DFT results

At the HSE06 level, P_{Te} (next to 3 Cd and 1 Zn) in Zn4CdSe2Te3 in Cm, #8 (site fraction 1/9) (remark: doubtful: it includes the strain energy of another functional's geometry) shows a substitution energy of 1.44 eV. At the HSE06 level, Mn_{Ge} in thortveitite-type Sc2Ge2O7 (site fraction 1/6) shows a theoretical widest gap near the Fermi level of 3.003 eV, a theoretical gap between filled and empty levels of 3.003 eV, a net spin moment of the cell of 3 μB and a largest spin moment on one atom of 2.524 μB. According to PET-OMAD-S (machine-learned potential), In_{Si} (site 3 of 3) in Nb5Si3 in Fmmm, #69 (site fraction 1/12) has a substitution energy of 3.06 eV. At the r2SCAN+SOC level, Ce_{Ba} in MoBaO3 in R-3m, #166 (site fraction 1/7) (remark: doubtful: it includes the strain energy of another functional's geometry) shows a substitution energy of 0.69 eV. At the LDA level, Ge_{Pt} in PtTe in R-3m, #166 (site fraction 1/14) shows a density of states within about 0.4 eV of the Fermi level of 0.476 states/eV per atom. At the PBEsol level, Au4InSb in P2/c shows a density of states within about 0.4 eV of the Fermi level of 0.351 states/eV per atom. At the HSE06 level, V_{Sr}^{×} in GaSrSi in I41md, #109 (30 atoms per supercell) shows a density of states within about 0.4 eV of the Fermi level of 0.278 states/eV per atom. According to WC, PtRu in P4/nmm, #129 (remark: doubtful: it includes the strain energy of another functional's geometry) has a formation energy of -0.04 eV per atom. At the HSE06 level, the (0001) surface plane of Ga2Ag3 in R-3, #148 (film thickness 10.7 Å) shows a density of states within about 0.2 eV of the Fermi level of 0.235 states/eV per atom. At the r²SCAN level, Ga_{Si} (site 2 of 4) in WSi4C5 in P3m1, #156 (site fraction 1/16) shows a density of states within about 0.4 eV of the Fermi level of 0.187 states/eV per atom. At the HSE06 level, the (100) surface of Ag2Al in C2/c (3.5 Å film) shows a density of states within about 0.2 eV of the Fermi level of 0.453 states/eV per atom. At the r2SCAN-L level, a 2D form of Hf3S3Se2Te in Cm, #8 (number of layers: 1) shows an ionization energy of 5.21 eV. According to PET-OMat-S (machine-learned potential), Y2Si3Ge3 in C2/m has a formation energy of -0.39 eV per atom. According to r²SCAN, V_{La}^{×} in Ag4LaMg2Ca in R-3m, #166 (pure-element reservoirs, 32-atom supercell) has a formation energy of 1.47 eV. According to r2SCAN+D3(BJ), N_{S} in Zr2PS2 in R-3m, #166 (site fraction 1/14) has a substitution energy of 0.87 eV. According to r²SCAN, the (101) surface plane of AgTaHf in P4/nmm, #129 (film thickness 12.8 Å) has a mean distance to the nearest neighbour of 2.821 Å, a distance between the film's outermost nuclei of 11.89 Å and a shortest distance between two atoms of 2.673 Å.